DFT results

Crystal & Space group & System & Theory & Remark & Result & experiment \\
\hline
Sc2MnTeO8 & #65 & Se-for-Te substitution, 1-in-4 replacement & r2SCAN & - & lattice constant a 6.469 Å; b-axis lattice constant 6.779 Å; length of lattice vector c 6.066 Å; doped-site bond distance d_avg, averaged over the 6 nearest neighbours 1.824 Å; volume change per atom -1.247 % & - \\
NbTi2Mo2S10 & #8 & - & HSE06+D3(BJ) & doubtful: it includes the strain energy of another functional's geometry & formation energy per atom -1.18 eV atom⁻¹ & - \\
Cu2Al5 & #166 & In-for-Al substitution (next to 12 Al), 1-in-35 replacement & r2SCAN+rVV10 & - & ΔE_sub 0.91 eV & - \\
PdAu2Zn2 & R-3m & neutral Au vacancy, 35-atom cell & OFR2 & - & electronic density of states near the Fermi level (within about 0.4 eV) 0.256 states/eV per atom & - \\
IrAuSn4 & #123 & - & r2SCAN+SOC & - & electronic density of states near the Fermi level (within about 0.2 eV) 0.351 states/eV per atom & - \\
Sr5O4 & I4/m & Ca substituting for Sr (5-fold site), 1 in 20 & r2SCAN-L & doubtful: it includes the strain energy of another functional's geometry & ΔE_sub -0.22 eV & - \\
RbKC2 & #62 & Cs-for-Rb substitution, 1-in-8 replacement & HSE12 & - & calculated largest Eg near the Fermi energy 5.391 eV; calculated electronic gap between occupied and empty levels 5.391 eV & - \\
Ca4Mg & Cc & neutral N interstitial, 30-atom cell & SOGGA & - & electronic density of states near the Fermi level (within about 0.4 eV) 1.070 states/eV per atom & - \\
LuScO2 & #166 & (11-20)-oriented surface, film thickness 8.6 Å & LDA & - & work function 2.88 eV & - \\
Nb2Tl5S4Br9 & #71 & I-for-Br substitution (site 1 of 3), doped with 5.56% iodine & r2SCAN & - & calculated largest Eg near the Fermi energy 1.964 eV; calculated electronic gap between occupied and empty levels 1.964 eV & - \\
AgInSn & #160 & - & MACE-MPA-0 (machine-learned potential) & - & K0 48 GPa & - \\
TaV2N & #12 & - & LDA & doubtful: it includes the strain energy of another functional's geometry & formation energy per atom -1.04 eV atom⁻¹ & - \\
aluminium oxide & #14 & (010)-oriented surface, film thickness 18.0 Å & HSE12s & doubtful: it includes the strain energy of another functional's geometry & γ_surf 1.26 J/m² & Al2O3 (phase not stated): mean surface energy = 0.905 J/m² (polycrystal) \\
Bi2OS2 & #36 & Sn-for-Bi substitution (3-fold site), 1-in-12 replacement & PBEsol & doubtful: the moment doesn't fit the electron count, so bands are partly filled on this k-mesh & M_tot per cell 0.678 Bohr magnetons; maximum local spin moment 0.085 Bohr magnetons & - \\
β-chromium heminitride & - & Fe-for-Cr substitution, doped with 5.56% iron & PBEsol & - & lattice constant a 4.708 Å; length of lattice vector c 4.368 Å; doped-site bond distance d_avg, averaged over the 3 nearest neighbours 1.901 Å; volume change per atom -0.283 % & - \\
InAl3N2P2 & #156 & (11-20)-oriented surface, film thickness 7.0 Å & r2SCAN & - & γ_surf 0.15 J/m² & - \\
bismuth(III) fluoride & #63 & (110)-oriented surface, film thickness 13.7 Å & HISS+SOC & - & calculated VBM–CBM gap 6.04 eV & - \\
V2AuS4 & #44 & neutral Au vacancy, periodic cell with 35 atoms & PBEsol & - & electronic density of states near the Fermi level (within about 0.4 eV) 0.611 states/eV per atom & - \\
Mg3Y3Ag2Zn & #157 & neutral Mg-on-Ag antisite, 27-atom cell, μi = μi(pure element) & PET-OMAD-S (machine-learned potential) & - & ΔEf 0.89 eV & - \\
Nb4W3Mo4 & #12 & (110)-oriented surface, film thickness 13.3 Å & PBEsol & - & calculated VBM–CBM gap 0.00 eV & - \\
ScRhAs & #62 & (001)-oriented surface, film thickness 3.7 Å & r2SCAN & - & work function 3.11 eV & - \\
Ba2Mg2ScBi4 & C2/m & (001) surface, 21.6 Å film & r2SCAN & - & electronic density of states near the Fermi level (within about 0.2 eV) 0.243 states/eV per atom & - \\
KGeTe3 & #2 & Rb-for-K substitution, 1-in-6 replacement & HSE06 & - & calculated largest Eg near the Fermi energy 1.319 eV; calculated electronic gap between occupied and empty levels 1.319 eV & - \\
Ti2VCN2 & #139 & neutral vanadium vacancy, 30-atom cell, μi = μi(pure element) & OFR2 & doubtful: it includes the strain energy of another functional's geometry & ΔEf 3.50 eV & - \\